{"compound": "clean Rh(111) surface", "system": "surface Rh atom (bonded to 9 Rh, and to Ta of the adsorbate; 0.2 Å above the adsorbate-free surface's top heavy atom) beside reacted Ta(NMe2)5 (split into C8H24N4Ta (on Rh) and C2H6N (on Rh)), surface coverage 1.01 nm⁻²", "method": "r²SCAN+rVV10", "remark": "other products may be lower", "d_min(Rh–Rh) [Å]": 2.65, "length of the longest rhodium–rhodium bond [Å]": 2.78, "bond length between surface Rh and adsorbate Ta [Å]": 2.47}